| Compound | System | Theory | Remark | Result |
|---|---|---|---|---|
| polar o-phase (Pca21) Hf0.5Zr0.5O2 (001) film with 7 layers of metal ions and vacuum on both sides | clean slab, c as the polar axis, Hf layers alternating with Zr layers, sides named by the initial, as-cut polarization | r²SCAN+rVV10 | not checked against measurements; the film left that phase as it relaxed, and what it became depends on the search | layer-averaged cation Bader charge (cation layer 1, numbered from the positive face of the polarisation) 2.59 e; layer-averaged cation Bader charge (cation layer 2, numbered from the positive face of the polarisation) 2.65 e; layer-averaged cation Bader charge (cation layer 3, numbered from the positive face of the polarisation) 2.65 e; layer-averaged cation Bader charge (cation layer 4, numbered from the positive face of the polarisation) 2.66 e; layer-averaged cation Bader charge (cation layer 5, numbered from the positive face of the polarisation) 2.66 e; layer-averaged cation Bader charge (cation layer 6, numbered from the positive face of the polarisation) 2.66 e |
| isolated slab with 8 metal-atom layers built from bulk P42/nmc ZrO2 in the (001) orientation | orientation given for a 3.6 × 3.6 × 5.2 Å bulk cell, top and bottom each with 2 × (O exchanged for 2 F) per 26 Å² | r²SCAN+rVV10 | not checked against measurements; the film left that phase as it relaxed, and what it became depends on the search | average net cation charge from Bader analysis in cation layer 1 from the surface, mean of both surfaces 2.80 e; average net cation charge from Bader analysis in cation layer 2 from the surface, mean of both surfaces 2.69 e; average net cation charge from Bader analysis in cation layer 3 from the surface, mean of both surfaces 2.69 e; average net cation charge from Bader analysis in cation layer 4 from the surface, mean of both surfaces 2.69 e |
| a free-standing (111) film of 5 cation layers cut from cubic (Fm-3m) HfO2 | at -3% biaxial strain, bare, held to its symmetry | r²SCAN+rVV10 | not checked against measurements; keeps its phase only while its symmetry is held | average net cation charge from Bader analysis in cation layer 1 from the surface, mean of both surfaces 2.68 e; average net cation charge from Bader analysis in cation layer 2 from the surface, mean of both surfaces 2.69 e; average net cation charge from Bader analysis in cation layer 3 from the surface, mean of both surfaces 2.69 e |